Simulation summary

At the HSE06+D3(BJ) level, a freestanding sheet of TaWO4 (No. 8) (1 layer) (remark: doubtful: it includes the strain energy of another functional's geometry) shows an enthalpy of formation of -1.93 eV/atom.
According to DFT-LDA, α-Ga2O3 (remark: doubtful: it includes the strain energy of another functional's geometry) has an enthalpy of formation of -2.19 eV/atom. When Ga2O3 (C2/m) is measured, the formation enthalpy is -1080 kJ/mol, or -2.24 eV/atom (298 K).
According to DFT-LDA, Rb2K2AuBr2Cl (No. 10) has an enthalpy of formation of -1.61 eV/atom.
According to DFT (PBEsol), Pb2Ti3O8 (No. 12) has an enthalpy of formation of -2.54 eV/atom.
At the WC level, KHBr2 (I4/mcm) shows an enthalpy of formation of -1.29 eV/atom.
At the r2SCAN meta-GGA level, HfZrW2C4 (C2/m) shows an enthalpy of formation of -0.55 eV/atom.
According to DFT (PBEsol), In5Al2P5Sb2 (No. 160) has an enthalpy of formation of -0.17 eV/atom.
According to N12, Y5Ga2Ge2 (No. 8) (remark: doubtful: it includes the strain energy of another functional's geometry) has an enthalpy of formation of -0.76 eV/atom.